Computed values

Formula; Method; Work of separation [J/m²]; Shortest distance across [Å]; Interface dipole [eV]
Pnma Tl2BeF4(001) on Pnma CaSnO3(001); r2SCAN+rVV10; 0.82; 2.21; -0.82